Calculated properties

polar orthorhombic Hf0.5Zr0.5O2 (space group Pca2_1) with 3.12% of the cations replaced by Ca and 3.12% by W, no applied stress, one quasirandom Hf15Zr15CaWO64 supercell, single-domain homogeneous reversal by way of the T phase (P4_2/nmc) | r2SCAN+rVV10 | transition-state volume per cation 33.82 Å3 | calculated bandgap (at the transition state) 3.25 eV
the reaction CHCCHCHCO* → CHCHCCH* + CO* on Ir(100) | optB88-vdW//rev-vdW-DF2 (remark: the same calculation in rev-vdW-DF2 missed its lab check) | activation energy from the adsorbed reactant 0.37 eV
Zr in place of one Ni atom 4.3 Å below the Al-terminated NiAl(100) surface | rev-vdW-DF2 | Zr height above the topmost atoms of the clean surface -4.05 Å | shift of Zr from its lattice site 0.25 Å | r(Zr–nearest Ni) 2.59 Å | r(Zr–nearest Al) 2.72 Å | Zr Bader charge 0.80 e | maximal displacement magnitude among host atoms 0.61 Å
Ta (#229), hydrogen interstitial at an edge dislocation with Burgers vector b = 1/2⟨111⟩, b = 1/2⟨111⟩, line direction ⟨112⟩, slip plane (110), defect spacing of 8.0 Å along the line | GGA-PBEsol | dNN(H) in the bulk 1.90 Å | Löwdin partial charge of H in bulk material -0.10 e
GaEt3 adsorbed on aminated monoclinic HfO2(001), with 3.8 bridging NH2 and 3.8 bridging OH per nm², undissociated, 0.95 molecules/nm² | ωB97M-V//r2SCAN+rVV10 (remark: not checked against measurements; the surface is metastable, as it has a lower form) | electronic adsorption energy ΔE_ads, exothermic negative -1.36 eV
Pt at the Mo(110)/β-Si3N4(0001) coincidence interface, ground-state solute site, one solute per 1.05 nm² of interface, lattice-matched at 15:2 surface cells with a 19.5° twist, Si3N4 strained by 3.6% and 1.5% | r2SCAN meta-GGA (remark: an idealized interface, with no sites tried inside the Si3N4) | shortest Pt-Si distance from the solute 2.32 Å | shortest Pt-Mo distance from the solute 2.62 Å | shortest Pt-N distance from the solute 3.19 Å | Bader charge of the Pt solute -1.69 e | Voronoi volume VV of solute Pt 15.8 Å3
reaction AlCl3* → AlCl2* + Cl* on Al-terminated θ-CuAl2(001) precovered with 1.1 iPr-amd per nm², 1.83 nm² cell, iPr-amd: N,N'-diisopropylacetamidinate | harmonic transition-state theory on RPBE//rev-vdW-DF2 (remark: may be too fast, as any rise to the separated fragments isn't counted) | base-10 logarithm of the forward reaction rate constant in s⁻¹ at 200 °C 9.8 | base-10 logarithm of the forward reaction rate constant in s⁻¹ at 300 °C 10.3 | base-10 logarithm of the forward reaction rate constant in s⁻¹ at 400 °C 10.7 | log10 of the reactive sticking coefficient at 300 °C, neglecting site blocking by the layer 0.0
amorphous HfO2/amorphous Al2O3 heterostructure, O atom (bonded to 3 Hf at 2.08 to 2.27 Å; 2.4 Å from the defect's centre; 4.4 Å into the amorphous HfO2 from the interface) at an O vacancy (charge +2; 5.1 Å into the amorphous HfO2 from the interface) in a stack | HSE06 hybrid DFT (remark: one small model of the interface; includes a wider rearrangement of the stack) | IAO partial charge on O in the ground state -0.81 e
amorphous HfO2/amorphous InGa3Zn2O8 heterostructure, Hf atom (bonded to 5 O at 1.99 to 2.15 Å; 2.0 Å from the defect's centre; 0.6 Å into the amorphous HfO2 from the interface) at an O vacancy (charge 0; 2.0 Å into the amorphous HfO2 from the interface) in a stack | HSE06 ΔSCF (remark: atoms' shifts narrowly missed their lab check; one small model of the interface; this charge may be bound only by the small cell; the frozen core made Hf's shifts 21% too large in test molecules) | Hf 4f binding energy shift relative to the average inside the defect-free amorphous HfO2 -1.08 eV
hydroxylated m-ZrO2(-111) surface at a bridging OH coverage of 4.5 nm⁻², band of the O-H stretch of hydrogen-bonded OH bonded to two Zr (one mode per cell) at the reacting site before the step O-H* + O-HfCl3* → (O)2HfCl2* + HCl (earlier: HfCl4 binds at O-H and loses Cl as HCl), 1.3 nm² surface cell | r2SCAN+rVV10 (remark: such values missed their lab check in r2SCAN+rVV10) | harmonic frequency 3635 cm^-1 | ω_harm (D in place of H) 2646 cm^-1
In-Ga-Zn oxide (amorphous, 2:1:1 metal atomic ratio), metal atom (of those within 4 Å) whose 1s level changes most at interstitial H (charge +1) | HSE06 on r2SCAN geometries (remark: such values missed their lab check; a learned potential made the glass; some sites include a lasting rearrangement of the glass) | arithmetic mean of the unsigned ⁷¹Ga quadrupole couplings C_Q (eQV_zz/h) at 7 such gallium sites 20.2 MHz | minimum absolute ⁷¹Ga quadrupolar coupling constant C_Q among 7 sites where that atom is Ga 15.6 MHz | ⁷¹Ga QCC magnitude (C_Q), max. of 7 sites where the metal is Ga 26.1 MHz | site-to-site variation (1σ) in the magnitude of the ⁷¹Ga nuclear quadrupole coupling constant C_Q among 7 gallium sites 4.0 MHz
wurtzite AlN, native N interstitial adjacent to a native N interstitial, charge -1, spin 1/2, about C1 symmetry, nucleus: Al with 4 N at 1.80 to 1.86 Å, 2.58 Å from the atom with the most spin | PBEsol on HSE06 geometries (remark: the isotropic part lacks core polarization) | isotropic hyperfine parameter a for ²⁷Al 33.9 MHz | ²⁷Al anisotropic hyperfine constant b (A∥ = a + 2b) 2.95 MHz
(001)-oriented ferroelectric PbZr0.5Ti0.5O3 film (P4mm) sandwiched between short-circuited TiN(001) electrodes, 16 cation planes thick, ending in (Zr,Ti)O2 below and PbO above, ordered alloy, rock-salt TiN strained to fit the film, abrupt single-domain model, polarized away from the top interface | TASK on r2SCAN+rVV10 geometries (remark: not checked against measurements; the electrode is strained by up to 5.5%; sensitive to spin; carriers spilled into the film in r2SCAN+rVV10, so barriers and fields reflect a pinned band edge, not the interface) | internal electric field along the film normal (positive along the polarization) -0.9 MV/cm
SiH2Cl2 adsorbed on Ni/Si-terminated NiSi(111) precovered with 7.8 Ni per nm², 1.16 nm² cell | r2SCAN+rVV10//rev-vdW-DF2 (remark: the same calculation in rev-vdW-DF2 missed its lab check on clean surfaces; a pose with a barely broken bond is lower; an adsorbed state may be short-lived; it may split as it lands) | adsorbate binding energy (negative = attractive) -2.22 eV
(101)-oriented alpha-cristobalite SiO2 with a silanol number of 4.9 OH/nm2 (all single silanols), reaction O-In(NMe2)2* + H2O → O-In(NMe2)(OH)* + HNMe2 (co-reactant's ligand exchange; following O-H* + In(NMe2)3 → O-In(NMe2)2* + HNMe2; the grafted In is bonded to one O and one OH of the surface), cell area 1.63 nm² | transition-state theory on HSE06-D3(BJ)//r2SCAN+rVV10 (remark: r2SCAN+rVV10 missed its lab check on barriers; a barrierless path may exist; a lower path may exist; the products lie above the transition state; the starting surface has a lower form) | log10 of the rate constant (s⁻¹) for reaction from the adsorbed state at 100 °C 10.0 | log10 of the rate constant (s⁻¹) for reaction from the adsorbed state at 200 °C 10.6 | log10 of the rate constant (s⁻¹) for reaction from the adsorbed state at 300 °C 11.0 | log10 of the rate constant (s⁻¹) for reaction from the adsorbed state at 400 °C 11.3
a 6-layer stack of WSe2 in AbA BcB CaC BcB CaC BcB stacking, sites lettered from the bottom, anions in capitals | rev-vdW-DF2 (remark: not checked against measurements; sensitive to the choice of valence shells) | binding energy per interface between layers 22.50 meV/Å^2